Calculated properties

crystal	case	theory	remark	result
AlHCl(a) → AlH(a) + Cl(a) on RuAl(110)-Al/Ru	-	rev-vdW-DF2	-	Al-Cl distance in the transition state (breaking bond) 2.48 Å; magnitude of the transition state's imaginary frequency (rigid slab) 92 cm-1; net Bader charge on the adsorbate in the transition state 0.27 e; zero-point correction to the forward barrier -0.02 eV
(110) surface of MgF2	reaction Mg(OiPr)* + F* → Mg vacancy + MgF(OiPr)(g) at a top Mg atom (originally bonded to 5 F), in-plane supercell area: 1.58 nm2	r2SCAN+rVV10	not checked against measurements	desorption energy of the etch product 6.52 eV
a-Ta2O5 (4.7 OH/nm²)	C atom (in C6H17HfN2O; bonded to 2 H, N and C; one of 2 alike) of the adsorbed product of the step O-Hf(NEtMe)3* + H2O → O-Hf(NEtMe)2(OH)* + HNEtMe (earlier: Hf(NEtMe)4 binds at O-H and loses NEtMe as HNEtMe), coverage = 0.79/nm2	PBEsol ΔSCF on r2SCAN+rVV10 geometries	not checked against measurements; one small patch, and a learned potential made the glass; the surface is metastable, as it has a lower form; the product may have lower forms	core-level C 1s binding-energy shift (relative to C bonded to 2 H, N and C in gaseous Hf(NEtMe)4) -0.84 eV
hydroxylated (-111)-oriented monoclinic HfO2 surface with 2.3 × 10¹⁴ terminal and 2.3 × 10¹⁴ bridging OH per cm²	gain peak (mostly the C-H stretch of CH bonded to two C and Hf; the lower in wavenumber of 2 such) in the infrared difference spectrum (after less before, reacting groups only, field normal to the surface, 20 cm-1 line width) of the step O-H* + HfCp2Cl2 → O-Hf(C5H5)2Cl* + HCl, slab model with a cell area of 1.3 nm²	r2SCAN+rVV10	not checked against measurements; other bonds also changed, which the equation doesn't show; the product may have lower forms	infrared intensity gained (per cell, as that of one line of the same height) 13 km/mol
gaseous RhBr2	name: rhodium dibromide	binary-encounter-Bethe (BEB) theory on G0W0 levels//ωB97X-D3(BJ)	not checked against measurements	total electron-impact ionization cross section at 100 eV 13.6 Å²; total electron-impact ionization cross section at 200 eV 10.5 Å²; total electron-impact ionization cross section at 500 eV 6.12 Å²; total electron-impact ionization cross section at 1000 eV 3.70 Å²
amorphous 2:1:3 indium-gallium-zinc oxide	O atom (neighbours Zn at 1.94 Å (which has 4 O), Zn at 2.00 Å (5 O), Zn at 2.04 Å (4 O), Zn at 2.17 Å (5 O)), pristine, quenched model 7, 1 eV broadening, energies calibrated against the measured ZnO peak	r2SCAN with a full core hole	not checked against measurements; a learned potential made the glass	peak cross-section of the O K-edge absorption (1st of 4 peaks) 1.15 Mb; peak cross-section of the O K-edge absorption (2nd of 4 peaks) 0.69 Mb; peak cross-section of the O K-edge absorption (3rd of 4 peaks) 0.45 Mb; peak cross-section of the O K-edge absorption (4th of 4 peaks) 0.42 Mb
the reaction SiH4* → SiH3* + H* on Si-terminated TaSi2(10-12) precovered with 7.9 Br per nm²	1.53 nm² cell	harmonic transition-state theory on optB88-vdW//rev-vdW-DF2	the same calculation in rev-vdW-DF2 missed its lab check on clean surfaces' barriers; the surface itself rearranges; it may split as it lands; the layer has a lower arrangement that the search missed; the layer rearranges into a higher form than its reference, and a lower one may exist; may include a further rebuilding of the surface; getting through the layer probably has a higher barrier	log10 of the forward rate constant in s⁻¹ (200 °C) -6.0; log10 of the forward rate constant in s⁻¹ (300 °C) -3.3; log10 of the forward rate constant in s⁻¹ (400 °C) -1.4
the first transition state in the aqueous cleavage of the Sn-O bond of Sn(CH3)2(OH)-OSn(OH)2CH3 (a cluster model of a tin-oxo resist) by HCl	3 further explicit waters, etchant at 1 mol/L, its parts already together, a path on which the metal first binds the new group; at this point: Sn-Cl forms	ωB97M-V/SMD//B3LYP-D4	the vibrations don't confirm a saddle	Sn-O Wiberg bond order (bond to the leaving group) 0.47; intrinsic atomic orbital charge on the central Sn 1.74 e; intrinsic atomic orbital charge on the leaving O -0.86 e; Sn-Cl Wiberg bond order (forming bond) 0.07
SiCl3F(a) → SiCl2F(a) + Cl(a) on Ti5Si3(0001)-Si/Ti	-	optB88-vdW//rev-vdW-DF2	the same calculation in rev-vdW-DF2 missed its lab check; the program warned about an electronic state; the barrier may be too low, as DFT didn't follow the whole path	activation barrier from the adsorbed reactant 0.00 eV; energy of the transition state relative to the gas-phase reactant -2.37 eV
reaction AlH3(N(CH3)3)* → AlH2(N(CH3)3)* + H* on Ir(111) precovered with 1.9 hfac per nm²	1.61 nm² cell, hfac: hexafluoroacetylacetonate	harmonic transition-state theory on RPBE//rev-vdW-DF2	may be too fast, as any rise to the separated fragments isn't counted	log10 of the reaction probability per collision from the gas (300 °C, if the layer doesn't block it) 0.0
MgZnO2 in space group Pmc2₁ doped to 2.6×10²¹ cm⁻³ with In on the Zn sublattice (12.5% of sites)	periodically doped ordered alloy, neutral impurities, r2SCAN cell parameters from before doping, excluding SOC	DFT-r2SCAN	the same calculation in HSE06 missed its lab check	optical effective mass along a (undoped host with as many electrons in rigid bands) 0.591 m_e; optical effective mass along b (undoped host with as many electrons in rigid bands) 0.612 m_e; optical effective mass along c (undoped host with as many electrons in rigid bands) 0.599 m_e
F-for-O substitution in amorphous Ga-Zn oxide with 5 Ga to every 1 Zn	on a threefold-coordinated O site with Ga neighbors at 1.82, 1.84 and 1.95 Å in the pristine host	HISS	a learned potential made the glass; not checked against measurements; one site in one model; one of its charges may have a lower form; may include the glass's own relaxation; the ion has left its site, so it's more like an interstitial near a neutral vacancy; includes a lasting rearrangement of the glass	transition level below conduction band (+1/-1) 0.07 eV
β-phase Si3N4(0001) at coverages of 6.0 NH2 nm⁻² and 6.0 NH nm⁻²	reaction N-AlEt2* + NH3 + NH3 → N-AlEt(NH2)* + C2H6 + NH3 (co-reactant's ligand exchange; following N-H* + AlEt3 → N-AlEt2* + C2H6; the grafted Al is bonded to one N and two NH2 of the surface), computational cell spanning 1.50 nm^2	rev-vdW-DF2//r2SCAN+rVV10	not checked against measurements; includes a rearrangement of the surface; other bonds change too	co-adsorption energy of both molecules before reaction (negative if bound) -1.22 eV
atomic N adsorbed as a layer on the Al-terminated (100) face of NiAl	N areal density 4.5 atoms nm⁻²	BEEF-vdW on rescaled rev-vdW-DF2 geometries	the same calculation in rev-vdW-DF2 missed its lab check on pure metals; the clean slab may be magnetic	mean adsorption energy per N atom (N taken from gaseous NH3 minus 3/2 H2, negative if exothermic) -0.37 eV
initially adsorbate-free Al(100) slab with F added at an areal density of 25.1 nm⁻²	recoil ejection of F from the surface, outermost F atom with 2 F-Al bonds to the surface, recoil along the outward surface normal, 1.27 nm² cell, 0 K	PBEsol on r2SCAN geometries	the same calculation in r2SCAN missed its lab check on differences between elements' cohesive energies	frozen-atom removal energy (to take neutral F far away with every atom frozen) 8.03 eV
N vacancy with added H near the interface of Si3N4 on the polar faces of GaN	distance from interface 1 1.4 Å, within GaN, (0001) Ga-face in contact with Si3N4	DFT-r2SCAN	one site in one model; the passivant doesn't stay bonded at the defect; its depth differs with its charge; not checked against measurements	binding energy (positive if bound) relative to a free H atom (charge +2 before and after) 4.07 eV; binding energy (positive if bound) relative to a free H atom (Fermi level at the VBM of GaN) 3.93 eV; binding energy (positive if bound) relative to a free H atom (Fermi level at mid-gap of GaN) 2.75 eV